Simulation summary

HSE06 hybrid DFT predicts that the rhombohedral Co6W7(10-11) surface (space group R-3m) (12.2 Å film) has a density of states within about 0.2 eV of the Fermi level of 0.564 states/eV per atom. SOGGA11-X gives Ca substituting for Mo in 2H-MoSe2 (space group P63/mmc) (12.5% Ca) (remark: doubtful) a calculated widest gap near the Fermi level of 0.910 eV, a calculated gap between filled and empty levels of 0.910 eV and a net spin moment of the cell of 2 μB. When undoped MoSe2 (2H, P63/mmc) is measured, the band gap is 1.1 eV (indirect).